First-principles data

1. CsAuO (space group Pnma): r²SCAN+rVV10 G-modulus 6 GPa, Young's modulus 16 GPa
2. MgRh$_4$SbAs$_2$ (space group P4/mmm): PBE magnetization M 0.00 Bohr magnetons per atom
3. Rb$_2$CrBr$_4$ (space group Cmce): r²SCAN+rVV10 theoretical bandgap energy 0.54 eV
4. Ti$_4$TaN$_5$ (space group P-6m2): r2SCAN magnetization M 0.00 Bohr magnetons per atom
5. HfNi$_4$Cu (space group F-43m): r2SCAN density ρ 10.82 g/cm³, energy relative to competing phases -14 meV atom⁻¹, cohesive energy of the solid 5.16 eV atom⁻¹, DOS at E$_F$ 0.59 per eV per atom
6. CsSbS2 (space group C2/c): PBE formation energy per atom -0.76 eV atom⁻¹
7. TlAtF6 (space group P3m1): r2SCAN density ρ 5.24 g/cm³, energy relative to competing phases 10 meV atom⁻¹
8. Ra$_2$BaWO$_6$ (space group I4/m): HSE06 theoretical bandgap energy 4.05 eV
9. Hf$_2$Ta$_3$C$_4$N (space group I4/mmm): r2SCAN magnetization M 0.00 Bohr magnetons per atom
10. VSb2 (space group I4/mcm): r2SCAN density ρ 7.62 g/cm³, energy relative to competing phases 96 meV atom⁻¹, cohesive energy of the solid 3.34 eV atom⁻¹, DOS at E$_F$ 0.46 per eV per atom
11. ScCo$_4$Cu (space group F-43m): r2SCAN density ρ 7.51 g/cm³, cohesive energy of the solid 4.55 eV atom⁻¹, DOS at E$_F$ 0.736 per eV per atom
12. LiCoSn (space group F-43m): PBE mean atomic volume 17.4 A^3/atom
13. K3AcBr6 (space group P-6m2): r²SCAN0 magnetization M 0.00 Bohr magnetons per atom
14. ThTa$_2$O$_7$ (space group C2/m): r2SCAN magnetization M 0.00 Bohr magnetons per atom
15. V$_2$Mo (space group Fmmm): derived from r²SCAN and from the RPA on formation and cohesion (on PBE's orbitals) random-phase approximation (RPA) correction to the energy of formation 0.03 eV atom⁻¹
16. lithium aluminum disulfide (space group Pmc2$_1$): r²SCAN+rVV10 magnetization M 0.00 Bohr magnetons per atom
17. Co$_2$SbO$_6$ (space group P-31m): r²SCAN+U site magnetic moment (max.) 0.88 Bohr magnetons, magnetic polarization J 0.00 T, energy of the lowest non-ferromagnetic order relative to the ferromagnetic state -16 meV per magnetic atom
18. Ba$_2$InS$_3$Br (space group Amm2): r²SCAN+rVV10 density ρ 4.38 g/cm³, energy relative to competing phases 47 meV atom⁻¹, cohesive energy of the solid 4.43 eV atom⁻¹
19. K$_2$NaYF$_6$ (space group Fm-3m): r2SCAN magnetization M 0.00 Bohr magnetons per atom
20. chromium(III) arsenite (space group R-3): r²SCAN+U site magnetic moment (max.) 2.38 Bohr magnetons, magnetic polarization J 0.00 T, energy of the lowest non-ferromagnetic order relative to the ferromagnetic state -106 meV per magnetic atom
21. RhSn$_4$ (space group P4/mmm): r2SCAN density ρ 7.82 g/cm³, cohesive energy of the solid 3.85 eV atom⁻¹, DOS at E$_F$ 0.42 per eV per atom
22. HoCoGa5 (space group P4/mmm): PBE (remark: 4f moments left out) magnetization M 0.00 Bohr magnetons per atom
23. K$_2$Mo$_3$Se$_7$ (space group P321): the learned potential PET-MAD, at its own relaxed structure and not DFT's MLIP equilibrium volume V$_0$ 27.40 A^3/atom, formation energy ΔE$_f$ predicted by a machine-learned interatomic potential (MLIP) for its own relaxed structure -0.855 eV atom⁻¹, MLIP E$_{hull}$ (MLIP-relaxed structure) 40 meV atom⁻¹
24. Sr$_2$FeRuO$_6$ (space group I4/m): PBE formation energy per atom -1.90 eV atom⁻¹